Simulation summary

crystal  system  method  remark  E<sub>stored</sub> (relaxed defects, E<sub>PKA</sub> = 17.2 eV) [eV]
Si2N2O  recoiling O atom, sinoite structure, axes c < b < a, bonded to 2 Si, 200-atom cell at 0 K, kicked about 3° off [001], 79° from pointing at a bonded neighbour, on a line that passes 0.2 Å from the O atom 4.8 Å ahead  r2SCAN molecular dynamics  not checked against measurements  8.60